Relaxed structures from a DFT study of an adatom of Nb on free-standing monolayer 2H-WS2

They can include metastable forms and reference structures, such as a clean host or a free molecule. Learned potentials proposed many of the starting structures, and made any amorphous part.

A slab (NbS72W36, charge -2, net moment 1 μB), relaxed in r2SCAN+rVV10:
109
Lattice="19.0199 0 0 -9.5099 16.4717 0 0 0 19" pbc="T T F"
S 0.001 2.079 7.555
S 6.342 1.854 7.733
S 9.51 1.861 7.716
S 12.678 1.854 7.731
S 0.001 12.773 7.717
S -1.572 15.536 7.695
S 1.572 15.536 7.694
S 3.196 1.772 7.791
S 15.825 1.772 7.789
S -1.611 4.599 7.757
S 1.613 4.599 7.758
S 4.766 4.59 7.777
S 7.932 4.625 7.771
S 11.088 4.625 7.77
S 14.254 4.59 7.774
S -3.185 7.323 7.78
S 0.001 7.312 7.761
S 3.187 7.323 7.782
S 6.368 7.365 7.825
S 9.51 7.39 7.847
S 12.653 7.365 7.823
S -1.591 10.038 7.759
S 1.593 10.038 7.759
S -4.777 10.062 7.826
S 4.778 10.062 7.827
S -3.17 12.778 7.763
S 3.171 12.778 7.764
S -4.737 15.531 7.811
S 4.738 15.53 7.81
S 7.973 10.146 7.927
S 11.047 10.146 7.926
S -6.328 12.793 7.877
S 6.33 12.793 7.877
S -7.798 15.446 7.88
S 7.801 15.446 7.88
S 9.51 12.959 8.124
W 0.002 0.159 8.958
W 6.409 0.006 9.281
W 9.51 0 9.254
W 12.612 0.006 9.279
W -1.581 2.74 9.276
W 1.582 2.74 9.277
W 4.77 2.746 9.324
W 14.251 2.746 9.321
W 7.931 2.762 9.296
W 11.089 2.762 9.294
W 0 5.484 9.316
W 3.177 5.497 9.339
W 12.673 5.504 9.348
W 15.843 5.497 9.337
W -1.582 8.218 9.332
W 1.583 8.218 9.333
W -3.142 10.96 9.344
W 0.001 10.96 9.307
W 3.143 10.96 9.345
W -1.558 13.709 9.283
W 1.559 13.709 9.283
W 6.347 5.504 9.35
W 9.51 5.516 9.356
W -4.742 8.226 9.372
W 4.743 8.226 9.374
W 7.927 8.268 9.429
W 11.094 8.267 9.427
W -6.301 10.978 9.446
W 6.302 10.978 9.448
W -4.683 13.683 9.388
W 4.684 13.683 9.388
W -6.262 16.431 9.442
W 6.262 16.432 9.44
W 9.511 11.051 9.547
W -7.69 13.714 9.635
W 7.691 13.714 9.636
S 0 1.683 10.773
S 9.511 1.823 10.837
S -1.534 15.551 10.835
S 1.536 15.552 10.834
S 6.371 1.83 10.86
S 12.65 1.831 10.858
S 3.179 1.858 10.898
S 15.841 1.859 10.896
S -1.579 4.546 10.869
S 1.579 4.546 10.87
S 4.76 4.568 10.897
S 7.93 4.565 10.894
S 11.092 4.565 10.892
S 14.26 4.568 10.894
S -3.147 7.303 10.914
S 0 7.297 10.891
S 3.148 7.303 10.916
S 6.324 7.309 10.944
S 12.697 7.309 10.942
S -4.686 10.029 10.948
S -1.556 10.045 10.892
S 1.557 10.045 10.893
S 4.687 10.03 10.95
S -3.071 12.789 10.904
S 0.001 12.799 10.854
S 3.072 12.79 10.904
S -4.556 15.562 10.898
S 4.557 15.564 10.897
S 9.511 7.314 10.965
S 7.897 10.071 11.037
S 11.125 10.07 11.037
S -6.121 12.708 11.075
S 6.122 12.708 11.076
S 9.511 12.96 11.141
Nb 9.51 15.562 11.089
S -7.212 15.336 11.445
S 7.212 15.338 11.444

A slab (NbS72W36, charge -2, net moment 5 μB), relaxed in r2SCAN+rVV10:
109
Lattice="19.0199 0 0 -9.5099 16.4717 0 0 0 19" pbc="T T F"
S 6.335 1.829 7.146
S 9.512 1.828 7.146
S 7.923 4.574 7.14
S 6.336 7.318 7.142
S 9.511 7.318 7.141
S -4.754 10.061 7.146
S -1.586 10.056 7.147
S 1.581 10.061 7.146
S 4.753 10.064 7.14
S 7.923 10.067 7.141
S 11.094 10.065 7.14
S -6.343 12.813 7.145
S -3.173 12.809 7.142
S 0 12.809 7.142
S 3.17 12.813 7.146
S -4.763 15.559 7.147
S -1.586 15.557 7.142
S 1.59 15.559 7.147
S -0.027 1.844 7.227
S 3.155 1.834 7.165
S 12.692 1.834 7.164
S 15.875 1.844 7.227
S -1.586 4.544 7.227
S 1.577 4.57 7.17
S 4.747 4.574 7.152
S 11.099 4.574 7.151
S 14.27 4.571 7.17
S -3.169 7.305 7.165
S -0.004 7.305 7.165
S 3.166 7.314 7.151
S 12.681 7.314 7.151
S 6.341 12.815 7.151
S 9.505 12.815 7.151
S -7.938 15.564 7.165
S 4.765 15.564 7.164
S 7.924 15.562 7.17
W 4.757 2.744 8.712
W 7.924 2.747 8.703
W 11.09 2.744 8.712
W 1.594 2.754 8.745
W 14.253 2.754 8.744
W 0.013 5.492 8.745
W 3.168 5.489 8.719
W 6.343 5.488 8.704
W 9.504 5.488 8.703
W 12.678 5.489 8.718
W 15.834 5.492 8.744
W -1.587 8.237 8.722
W 1.585 8.237 8.712
W 4.755 8.239 8.704
W 7.923 8.234 8.7
W 11.092 8.239 8.703
W 14.262 8.237 8.712
W -3.167 10.98 8.704
W -0.005 10.98 8.704
W 3.171 10.978 8.703
W 6.336 10.976 8.703
W 9.511 10.976 8.703
W 12.676 10.978 8.702
W -4.754 13.728 8.704
W -1.586 13.725 8.701
W 1.581 13.728 8.704
W 4.752 13.722 8.712
W 7.924 13.725 8.718
W 11.095 13.722 8.712
W -6.339 16.469 8.722
W -3.173 16.467 8.704
W 0 16.467 8.704
W 3.166 16.469 8.721
W 6.342 16.456 8.744
W 9.504 16.457 8.744
W 17.434 2.744 8.813
S 3.191 1.825 10.288
S 6.344 1.826 10.266
S 9.503 1.826 10.266
S 12.656 1.825 10.287
S 1.599 4.583 10.306
S 4.763 4.577 10.271
S 7.924 4.574 10.265
S 11.084 4.577 10.271
S 14.247 4.583 10.306
S -3.18 7.34 10.288
S 0.007 7.341 10.288
S 3.176 7.326 10.271
S 6.34 7.32 10.261
S 9.507 7.32 10.261
S 12.671 7.326 10.27
S -4.757 10.07 10.265
S -1.587 10.072 10.271
S 1.583 10.071 10.266
S 4.754 10.065 10.265
S 7.924 10.063 10.261
S 11.093 10.064 10.264
S -6.336 12.807 10.265
S -3.171 12.81 10.263
S -0.002 12.81 10.263
S 3.163 12.807 10.265
S 6.336 12.8 10.271
S 9.51 12.8 10.271
S -7.912 15.537 10.288
S 4.739 15.537 10.288
S 7.923 15.537 10.306
S -4.75 15.551 10.271
S -1.586 15.554 10.263
S 1.577 15.551 10.27
S 0.085 1.78 10.399
S 15.762 1.779 10.398
S -1.586 4.673 10.399
Nb 17.432 2.743 11.86

A slab (NbS72W36, charge -2, net moment 3 μB), relaxed in HSE06:
109
Lattice="18.9535 0 0 -9.4768 16.4142 0 0 0 19" pbc="T T F"
S 6.324 1.822 7.247
S 1.586 4.563 7.249
S 4.747 4.562 7.245
S 3.166 7.301 7.245
S 1.582 10.036 7.247
S 0.009 1.816 7.285
S 3.166 1.821 7.251
S 9.487 1.821 7.262
S 12.664 1.824 7.323
S 14.223 4.519 7.34
S -1.582 4.569 7.285
S 7.912 4.564 7.258
S 11.077 4.559 7.286
S -3.168 7.278 7.279
S 0.001 7.301 7.251
S 6.328 7.301 7.254
S 9.489 7.296 7.27
S 12.643 7.277 7.29
S -4.743 10.023 7.269
S -1.584 10.028 7.256
S 4.75 10.041 7.258
S 7.905 10.041 7.27
S 11.055 10.03 7.277
S -6.326 12.766 7.269
S -3.165 12.762 7.256
S 0.001 12.768 7.253
S 3.163 12.776 7.263
S 6.328 12.785 7.286
S 9.465 12.782 7.29
S -7.915 15.502 7.279
S -4.743 15.499 7.256
S -1.577 15.501 7.253
S 1.59 15.508 7.275
S 4.754 15.526 7.324
S 7.866 15.529 7.34
S 15.814 1.834 7.407
W 3.161 0.001 8.816
W 6.319 0 8.805
W 1.604 2.742 8.811
W 4.748 2.737 8.801
W 7.898 2.733 8.808
W 11.043 2.734 8.837
W -1.515 2.771 8.837
W 0.018 5.488 8.811
W 3.171 5.478 8.803
W 6.323 5.472 8.805
W 9.484 5.472 8.825
W -4.738 8.208 8.835
W -1.577 8.207 8.816
W 1.586 8.214 8.801
W 4.742 8.21 8.805
W 7.902 8.21 8.818
W 11.061 8.205 8.833
W -6.315 10.944 8.826
W -3.16 10.942 8.815
W 0.001 10.943 8.805
W 3.157 10.943 8.808
W 6.323 10.948 8.825
W 9.478 10.948 8.833
W -7.895 13.678 8.835
W -4.739 13.678 8.815
W -1.583 13.676 8.808
W 1.573 13.674 8.817
W 4.73 13.667 8.838
W -0.006 16.41 8.817
W 0.006 0.003 8.853
W 15.766 0.003 8.94
W 14.203 2.709 8.939
W -3.153 5.474 8.853
W 12.637 5.466 8.864
W 7.894 13.682 8.864
W 3.146 16.406 8.866
S 0.08 1.814 10.441
S 3.182 1.83 10.365
S 6.318 1.823 10.36
S 9.455 1.816 10.376
S 12.561 1.812 10.43
S -1.547 4.631 10.441
S 1.599 4.57 10.364
S 4.746 4.561 10.357
S 7.893 4.559 10.365
S 11.042 4.557 10.399
S 14.225 4.574 10.442
S -3.151 7.313 10.389
S 0.017 7.31 10.365
S 3.165 7.3 10.357
S 6.316 7.294 10.362
S 9.475 7.295 10.38
S 12.637 7.305 10.399
S -4.732 10.038 10.381
S -1.574 10.035 10.366
S 1.579 10.03 10.36
S 4.736 10.027 10.365
S 7.897 10.028 10.38
S 11.059 10.032 10.384
S -6.308 12.768 10.381
S -3.158 12.766 10.367
S -0.008 12.759 10.364
S 3.142 12.751 10.376
S 6.309 12.755 10.399
S 9.486 12.762 10.399
S 4.692 15.443 10.43
S -7.877 15.499 10.389
S -4.732 15.504 10.366
S -1.589 15.498 10.364
S 1.549 15.484 10.389
S 7.916 15.504 10.442
S 15.425 1.611 10.798
Nb 17.232 2.651 11.755

A slab (NbS72W36, net moment 1 μB), relaxed in r2SCAN+rVV10:
109
Lattice="19.0199 0 0 -9.5099 16.4717 0 0 0 19" pbc="T T F"
S 0.006 1.861 6.828
S 15.845 1.861 6.828
S -7.875 15.521 6.803
S 4.707 15.522 6.803
S 7.927 15.574 6.787
S 3.176 1.839 6.861
S 6.343 1.833 6.873
S 9.507 1.833 6.872
S 12.675 1.839 6.861
S -1.584 4.579 6.869
S 1.596 4.568 6.879
S 4.759 4.582 6.878
S 7.925 4.584 6.878
S 11.091 4.582 6.878
S 14.255 4.568 6.878
S -3.173 7.312 6.88
S 0.003 7.313 6.879
S 3.176 7.323 6.881
S 6.343 7.33 6.881
S 9.507 7.33 6.881
S 12.674 7.323 6.881
S -4.756 10.058 6.876
S -1.585 10.056 6.875
S 1.585 10.058 6.875
S 4.765 10.076 6.876
S 7.925 10.079 6.879
S 11.085 10.075 6.877
S -6.334 12.799 6.862
S -3.167 12.802 6.869
S -0.003 12.803 6.868
S 3.164 12.799 6.86
S 6.374 12.838 6.867
S 9.477 12.837 6.868
S -4.74 15.552 6.862
S -1.585 15.554 6.87
S 1.571 15.553 6.861
W -9.479 16.457 8.318
W 6.312 16.456 8.317
W 1.593 2.727 8.429
W 4.758 2.746 8.435
W 7.925 2.749 8.437
W 11.093 2.746 8.434
W 14.258 2.727 8.428
W 17.436 2.735 8.405
W 0.002 5.479 8.439
W 3.174 5.491 8.444
W 6.342 5.497 8.443
W 9.508 5.497 8.443
W 12.676 5.491 8.443
W 15.848 5.478 8.44
W -1.585 8.227 8.44
W 1.587 8.232 8.441
W 4.76 8.247 8.443
W 7.925 8.25 8.443
W 11.091 8.246 8.443
W 14.263 8.232 8.442
W -3.17 10.975 8.436
W 0 10.976 8.436
W 3.172 10.981 8.434
W 6.349 11.007 8.434
W 9.502 11.007 8.434
W 12.678 10.981 8.434
W -7.929 13.731 8.408
W -4.753 13.722 8.426
W -1.585 13.722 8.432
W 1.584 13.723 8.425
W 4.759 13.73 8.407
W 7.924 13.833 8.43
W -6.338 16.468 8.409
W -3.168 16.47 8.432
W -0.001 16.47 8.432
W 3.168 16.468 8.408
S -0.028 1.786 10.006
S 3.177 1.814 9.989
S 6.341 1.828 9.997
S 9.509 1.827 9.996
S 12.673 1.814 9.988
S 15.879 1.786 10.004
S -1.585 4.555 9.99
S 1.589 4.56 9.998
S 4.758 4.575 10.004
S 7.925 4.578 10.004
S 11.092 4.574 10.003
S 14.261 4.559 9.997
S -3.171 7.311 10.002
S 0.001 7.311 10.002
S 3.174 7.325 10.005
S 6.342 7.331 10.006
S 9.508 7.331 10.006
S 12.675 7.324 10.005
S -4.757 10.066 10
S -1.585 10.061 9.999
S 1.587 10.066 10
S 4.764 10.088 9.999
S 7.925 10.092 10.002
S 11.086 10.087 10
S -6.349 12.818 9.984
S -3.172 12.809 9.995
S 0.003 12.809 9.994
S 3.179 12.818 9.983
S 6.362 12.875 9.98
S 9.487 12.875 9.98
S -7.954 15.55 9.953
S 4.786 15.549 9.952
S -4.764 15.554 9.986
S -1.585 15.553 9.995
S 1.595 15.554 9.985
Nb 7.925 16.293 10.5
S 7.922 14.95 12.213

A slab (NbS72W36, net moment 1 μB), relaxed in HSE06:
109
Lattice="18.9535 0 0 -9.4768 16.4142 0 0 0 19" pbc="T T F"
S 0.008 1.854 6.824
S 15.788 1.855 6.824
S -7.848 15.467 6.798
S 4.69 15.467 6.798
S 7.898 15.518 6.789
S 3.166 1.835 6.856
S 6.322 1.829 6.867
S 9.474 1.829 6.867
S 12.63 1.835 6.856
S -1.579 4.561 6.869
S 1.591 4.552 6.878
S 4.743 4.569 6.877
S 7.898 4.571 6.878
S 11.052 4.569 6.877
S 14.205 4.552 6.878
S -3.162 7.286 6.88
S 0.004 7.286 6.88
S 3.166 7.297 6.882
S 6.322 7.306 6.884
S 9.474 7.306 6.884
S 12.63 7.297 6.882
S -4.739 10.021 6.873
S -1.579 10.018 6.873
S 1.581 10.021 6.874
S 4.75 10.04 6.877
S 7.898 10.045 6.88
S 11.046 10.04 6.876
S -6.311 12.752 6.855
S -3.155 12.755 6.862
S -0.003 12.755 6.862
S 3.154 12.752 6.856
S 6.354 12.793 6.868
S 9.441 12.793 6.868
S -4.722 15.498 6.852
S -1.579 15.499 6.862
S 1.565 15.498 6.853
W -9.444 16.4 8.312
W 6.286 16.4 8.312
W 1.589 2.717 8.422
W 4.742 2.737 8.426
W 7.898 2.74 8.429
W 11.053 2.737 8.426
W 14.207 2.717 8.421
W 17.375 2.72 8.398
W 0.003 5.458 8.435
W 3.164 5.471 8.439
W 6.32 5.479 8.439
W 9.476 5.479 8.439
W 12.632 5.471 8.439
W 15.793 5.458 8.435
W -1.579 8.197 8.435
W 1.582 8.202 8.437
W 4.743 8.218 8.44
W 7.898 8.222 8.442
W 11.052 8.218 8.44
W 14.214 8.202 8.437
W -6.319 10.943 8.427
W -3.158 10.936 8.427
W 0 10.936 8.428
W 3.161 10.943 8.427
W 6.327 10.969 8.431
W 9.468 10.969 8.431
W -7.898 13.683 8.398
W -4.735 13.674 8.413
W -1.579 13.673 8.42
W 1.577 13.674 8.413
W 4.74 13.683 8.398
W 7.898 13.785 8.427
W -6.312 16.411 8.396
W -3.156 16.412 8.419
W -0.002 16.412 8.419
W 3.154 16.411 8.397
S -7.918 15.495 9.938
S 4.761 15.496 9.938
S -0.027 1.776 9.991
S 3.169 1.805 9.974
S 6.32 1.819 9.982
S 9.476 1.819 9.982
S 12.627 1.805 9.974
S 15.822 1.776 9.991
S -1.579 4.534 9.979
S 1.584 4.541 9.987
S 14.212 4.542 9.987
S 4.742 4.556 9.994
S 7.898 4.56 9.994
S 11.053 4.556 9.994
S -3.159 7.284 9.993
S 0.001 7.284 9.993
S 3.164 7.298 9.997
S 6.32 7.305 9.999
S 9.475 7.305 9.999
S 12.632 7.299 9.996
S -4.739 10.032 9.988
S -1.579 10.026 9.988
S 1.581 10.032 9.989
S 4.747 10.054 9.991
S 7.898 10.058 9.995
S 11.049 10.054 9.991
S -6.323 12.774 9.969
S -3.16 12.766 9.978
S 0.002 12.766 9.979
S 3.166 12.774 9.97
S 6.336 12.832 9.97
S 9.46 12.832 9.97
S -4.745 15.499 9.968
S -1.579 15.498 9.978
S 1.587 15.499 9.968
Nb 7.897 16.237 10.5
S 7.901 14.914 12.211

A slab (NbS72W36, charge -1, net moment 4 μB), relaxed in HSE06:
109
Lattice="18.9535 0 0 -9.4768 16.4142 0 0 0 19" pbc="T T F"
S 3.16 1.824 7.231
S 6.313 1.824 7.213
S 9.477 1.824 7.199
S 12.641 1.824 7.212
S 15.794 1.824 7.231
S -1.576 4.544 7.228
S 1.577 4.544 7.228
S 4.737 4.554 7.213
S 7.896 4.559 7.2
S 11.058 4.559 7.2
S 14.217 4.554 7.212
S -3.157 7.293 7.201
S 0 7.288 7.204
S 3.158 7.293 7.202
S 6.318 7.295 7.199
S 9.477 7.296 7.2
S 12.635 7.295 7.199
S -4.74 10.033 7.202
S -1.58 10.03 7.197
S 1.58 10.03 7.197
S 4.74 10.033 7.202
S 7.901 10.035 7.213
S 11.053 10.035 7.212
S -6.33 12.777 7.228
S -3.165 12.77 7.205
S 0 12.767 7.197
S 3.165 12.77 7.204
S 6.33 12.777 7.228
S 9.477 12.766 7.231
S -4.753 15.508 7.229
S -1.582 15.502 7.202
S 1.582 15.502 7.202
S 4.754 15.507 7.228
S 0.001 1.783 7.311
S -7.932 15.522 7.312
S 7.933 15.522 7.312
W 3.181 0.027 8.806
W 9.477 0.001 8.756
W 15.773 0.027 8.806
W 1.614 2.741 8.806
W 4.74 2.737 8.78
W 7.903 2.737 8.76
W 11.051 2.737 8.759
W 14.214 2.737 8.779
W 17.34 2.74 8.806
W -3.16 5.478 8.767
W 0 5.478 8.778
W 3.161 5.478 8.768
W 6.322 5.475 8.76
W 9.477 5.471 8.756
W 12.632 5.475 8.759
W -4.74 8.206 8.756
W -1.577 8.209 8.757
W 1.577 8.209 8.757
W 4.74 8.206 8.756
W 7.896 8.201 8.76
W 11.058 8.201 8.759
W -6.312 10.938 8.768
W -3.155 10.943 8.757
W 0 10.943 8.753
W 3.156 10.943 8.757
W 6.313 10.938 8.768
W 9.477 10.94 8.78
W 7.911 13.646 8.806
W 11.043 13.646 8.806
W -4.732 13.675 8.779
W -1.578 13.675 8.757
W 1.579 13.675 8.757
W 4.733 13.675 8.779
W -3.152 16.412 8.768
W 3.153 16.412 8.767
W 0 0 8.916
S 6.333 1.825 10.324
S 9.477 1.822 10.316
S 12.621 1.825 10.324
S -1.59 4.587 10.338
S 1.591 4.587 10.339
S 4.747 4.572 10.324
S 7.901 4.561 10.315
S 11.054 4.561 10.315
S 14.207 4.571 10.323
S -3.159 7.304 10.316
S 0 7.309 10.321
S 3.159 7.304 10.316
S 6.317 7.296 10.316
S 9.477 7.292 10.315
S 12.637 7.296 10.316
S -4.73 10.026 10.316
S -1.577 10.032 10.312
S 1.577 10.032 10.312
S 4.731 10.026 10.317
S 7.891 10.017 10.324
S 11.063 10.017 10.324
S -6.299 12.743 10.339
S 6.299 12.743 10.339
S -3.147 12.759 10.321
S 0 12.763 10.313
S 3.147 12.76 10.321
S -4.708 15.498 10.339
S -1.571 15.498 10.317
S 1.572 15.498 10.316
S 4.709 15.498 10.338
S 3.186 1.839 10.369
S 15.768 1.839 10.369
S 9.477 12.735 10.369
S 0.001 1.961 10.455
S -7.778 15.433 10.456
S 7.778 15.433 10.455
Nb 0 0 11.803

A slab (NbS72W36, charge -1, net moment 4 μB), relaxed in HSE06:
109
Lattice="18.9535 0 0 -9.4768 16.4142 0 0 0 19" pbc="T T F"
S 3.168 1.82 7.248
S 6.325 1.821 7.243
S 1.588 4.563 7.248
S 4.747 4.562 7.243
S 0.001 7.302 7.248
S 3.166 7.3 7.243
S 6.329 7.301 7.249
S 1.582 10.037 7.243
S 0 12.768 7.248
S -1.577 15.5 7.248
S 0.008 1.816 7.29
S 9.486 1.821 7.258
S 12.663 1.823 7.316
S 14.22 4.522 7.33
S -1.582 4.567 7.29
S 7.911 4.562 7.252
S 11.076 4.559 7.281
S -3.165 7.279 7.276
S 9.488 7.296 7.265
S 12.643 7.278 7.285
S -4.742 10.024 7.264
S -1.584 10.028 7.251
S 4.748 10.04 7.252
S 7.904 10.039 7.265
S 11.057 10.03 7.27
S -6.324 12.765 7.264
S -3.163 12.763 7.251
S 3.162 12.774 7.258
S 6.328 12.783 7.281
S 9.466 12.781 7.285
S -7.912 15.503 7.276
S -4.742 15.498 7.251
S 1.591 15.508 7.269
S 4.753 15.526 7.316
S 7.868 15.525 7.33
S 15.816 1.836 7.405
W 3.166 0 8.816
W 1.61 2.743 8.812
W 4.75 2.735 8.801
W 7.898 2.734 8.807
W 11.043 2.732 8.834
W -1.516 2.769 8.847
W 0.023 5.492 8.811
W 3.171 5.477 8.803
W 6.325 5.473 8.804
W 9.481 5.471 8.822
W -4.735 8.211 8.832
W -1.575 8.21 8.816
W 1.586 8.215 8.801
W 4.745 8.211 8.804
W 7.902 8.209 8.816
W 11.06 8.207 8.83
W -6.315 10.943 8.824
W -3.159 10.943 8.813
W 0 10.943 8.804
W 3.158 10.943 8.807
W 6.321 10.945 8.822
W 9.48 10.945 8.829
W -7.891 13.677 8.832
W -4.737 13.677 8.813
W -1.582 13.676 8.806
W 1.573 13.675 8.815
W 4.73 13.668 8.834
W -3.158 16.412 8.804
W -0.006 16.409 8.815
W 14.2 2.718 8.932
W 12.638 5.465 8.86
W 15.791 5.473 8.852
W 7.894 13.683 8.86
W -9.473 16.409 8.851
W 3.145 16.405 8.862
W 6.296 16.411 8.932
S 0.083 1.808 10.444
S 3.185 1.827 10.369
S 6.321 1.821 10.362
S 9.455 1.816 10.377
S 12.564 1.812 10.427
S -1.55 4.634 10.443
S 1.602 4.571 10.368
S 4.748 4.562 10.359
S 7.893 4.557 10.367
S 11.041 4.557 10.397
S 14.22 4.576 10.444
S -3.151 7.315 10.389
S 0.017 7.314 10.369
S 3.166 7.301 10.359
S 6.318 7.295 10.364
S 9.474 7.296 10.38
S 12.637 7.305 10.397
S -4.732 10.039 10.382
S -1.575 10.035 10.368
S 1.58 10.033 10.362
S 4.735 10.028 10.367
S 7.897 10.028 10.38
S 11.06 10.032 10.385
S -6.306 12.766 10.382
S -3.156 12.767 10.368
S -0.008 12.76 10.366
S 3.143 12.751 10.377
S 6.309 12.754 10.397
S 9.487 12.762 10.397
S 4.693 15.446 10.427
S -7.874 15.498 10.389
S -4.73 15.502 10.368
S -1.587 15.497 10.366
S 1.551 15.485 10.389
S 7.916 15.498 10.444
S 15.428 1.613 10.789
Nb 17.234 2.651 11.757

A slab (NbS72W36, charge +2, net moment 3 μB), relaxed in rev-vdW-DF2:
109
Lattice="19.0394 0 0 -9.5197 16.4886 0 0 0 19" pbc="T T F"
S 3.178 1.835 7.141
S 6.346 1.835 7.129
S 9.52 1.834 7.119
S 12.694 1.835 7.129
S 15.862 1.835 7.141
S -1.59 4.569 7.145
S 1.59 4.569 7.145
S 4.762 4.578 7.129
S 7.934 4.581 7.117
S 11.106 4.581 7.117
S 14.277 4.578 7.129
S -3.175 7.325 7.123
S 0 7.317 7.13
S 3.175 7.325 7.123
S 6.348 7.327 7.119
S 9.52 7.327 7.117
S 12.691 7.327 7.119
S -4.763 10.077 7.123
S -1.589 10.075 7.121
S 1.589 10.075 7.121
S 4.763 10.077 7.123
S 7.936 10.076 7.129
S 11.103 10.076 7.129
S -6.358 12.828 7.145
S -3.183 12.83 7.13
S 0 12.827 7.121
S 3.183 12.83 7.13
S 6.358 12.828 7.145
S 9.52 12.819 7.141
S -4.768 15.581 7.145
S -1.589 15.575 7.123
S 1.589 15.575 7.123
S 4.768 15.581 7.145
S 0 1.826 7.176
S -7.939 15.576 7.176
S 7.939 15.576 7.176
W 0 0 8.736
W 3.186 0.026 8.735
W 6.354 0.005 8.708
W 9.52 0.004 8.698
W 12.686 0.005 8.708
W 15.853 0.026 8.735
W 1.615 2.746 8.736
W 17.424 2.746 8.736
W 4.77 2.754 8.716
W 7.937 2.752 8.698
W 11.102 2.752 8.698
W 14.269 2.754 8.716
W 0 5.491 8.717
W 3.181 5.5 8.708
W 6.352 5.498 8.698
W 9.52 5.496 8.694
W 12.687 5.498 8.698
W 15.858 5.5 8.708
W -1.588 8.243 8.699
W 1.588 8.243 8.699
W 4.763 8.243 8.698
W 7.935 8.239 8.698
W 11.105 8.239 8.698
W 14.277 8.243 8.698
W -3.175 10.992 8.699
W 0 10.992 8.696
W 3.175 10.992 8.699
W 6.348 10.984 8.708
W 9.52 10.98 8.716
W 12.692 10.984 8.708
W -4.764 13.743 8.717
W -1.587 13.743 8.699
W 1.587 13.743 8.699
W 4.764 13.743 8.717
W 7.949 13.717 8.735
W 11.09 13.717 8.735
S 3.203 1.849 10.314
S 6.364 1.838 10.284
S 9.52 1.835 10.275
S 12.675 1.838 10.284
S 15.836 1.849 10.314
S 0 1.885 10.323
S -1.601 4.601 10.294
S 1.601 4.601 10.294
S 4.774 4.593 10.284
S 7.938 4.583 10.274
S 11.101 4.583 10.274
S 14.266 4.593 10.284
S -3.177 7.336 10.278
S 0 7.335 10.279
S 3.177 7.336 10.278
S 6.349 7.327 10.275
S 9.52 7.322 10.274
S 12.691 7.327 10.275
S -4.756 10.069 10.278
S -1.586 10.077 10.273
S 1.586 10.077 10.273
S 4.756 10.069 10.278
S 7.929 10.058 10.284
S 11.11 10.058 10.284
S -6.335 12.802 10.293
S -3.168 12.821 10.279
S 0 12.823 10.273
S 3.168 12.821 10.279
S 6.335 12.802 10.293
S 9.52 12.79 10.314
S -7.887 15.546 10.322
S 7.888 15.546 10.322
S -4.735 15.574 10.293
S -1.578 15.572 10.278
S 1.578 15.572 10.278
S 4.735 15.574 10.293
Nb 9.518 16.487 11.883

A slab (NbS72W36, charge +1, net moment 4 μB), relaxed in rev-vdW-DF2:
109
Lattice="19.0394 0 0 -9.5197 16.4886 0 0 0 19" pbc="T T F"
S 3.174 7.33 7.15
S 6.35 7.326 7.15
S 4.759 10.075 7.15
S 0.003 1.821 7.222
S 3.182 1.83 7.174
S 6.348 1.833 7.164
S 9.524 1.833 7.159
S 12.702 1.833 7.172
S 15.873 1.828 7.191
S -1.587 4.572 7.179
S 1.59 4.582 7.165
S 4.764 4.578 7.157
S 7.938 4.578 7.154
S 11.112 4.577 7.159
S 14.283 4.572 7.172
S -3.176 7.326 7.161
S -0.003 7.326 7.159
S 9.524 7.325 7.154
S 12.695 7.324 7.159
S -4.765 10.079 7.162
S -1.593 10.079 7.157
S 1.583 10.078 7.151
S 7.937 10.073 7.157
S 11.106 10.075 7.165
S -6.361 12.833 7.182
S -3.188 12.833 7.169
S -0.006 12.829 7.157
S 3.174 12.828 7.159
S 6.346 12.821 7.165
S 9.526 12.818 7.174
S -7.96 15.588 7.241
S -4.775 15.581 7.182
S -1.592 15.576 7.162
S 1.587 15.576 7.161
S 4.766 15.577 7.179
S 7.944 15.576 7.222
W 6.349 0.005 8.745
W 9.519 0.002 8.736
W 12.687 0 8.746
W 11.107 2.749 8.739
W 4.77 2.756 8.746
W 7.939 2.751 8.735
W -3.176 5.502 8.746
W 0.003 5.501 8.744
W 3.181 5.505 8.732
W 6.352 5.498 8.729
W 9.522 5.495 8.732
W 12.693 5.495 8.74
W -1.588 8.247 8.734
W 1.587 8.247 8.728
W 4.762 8.243 8.725
W 7.935 8.238 8.729
W 11.107 8.238 8.735
W 14.277 8.244 8.736
W -3.177 10.994 8.737
W -0.003 10.994 8.73
W 3.171 10.99 8.728
W 6.343 10.981 8.732
W 9.518 10.98 8.746
W 12.69 10.987 8.745
W -1.59 13.743 8.737
W 1.583 13.741 8.734
W 4.757 13.736 8.744
W 3.182 0.024 8.773
W 15.853 0.001 8.779
W 19.022 0.01 8.814
W 14.28 2.748 8.759
W -1.594 2.759 8.779
W 1.621 2.764 8.751
W -4.769 13.746 8.756
W 7.936 13.702 8.751
W 11.09 13.721 8.773
S 6.36 1.839 10.318
S 9.52 1.833 10.313
S 12.683 1.832 10.324
S 3.196 1.857 10.341
S -1.591 4.612 10.331
S 1.603 4.608 10.319
S 4.77 4.595 10.312
S 7.937 4.583 10.308
S 11.104 4.581 10.313
S 14.275 4.589 10.324
S -3.175 7.338 10.314
S 0.003 7.34 10.31
S 3.177 7.337 10.304
S 6.347 7.328 10.303
S 9.519 7.324 10.308
S 12.693 7.327 10.313
S -4.758 10.073 10.315
S -1.586 10.079 10.309
S 1.585 10.077 10.304
S 4.754 10.069 10.304
S 7.926 10.06 10.312
S 11.107 10.061 10.318
S -6.341 12.804 10.333
S -3.172 12.824 10.317
S -0.002 12.823 10.309
S 3.165 12.816 10.31
S 6.33 12.796 10.319
S 9.51 12.793 10.341
S -4.74 15.578 10.333
S -1.582 15.573 10.315
S 1.577 15.569 10.314
S 4.73 15.56 10.33
S 15.858 1.837 10.35
S 0.027 1.925 10.367
S -7.857 15.529 10.431
S 7.866 15.503 10.367
Nb 18.983 0.032 11.85
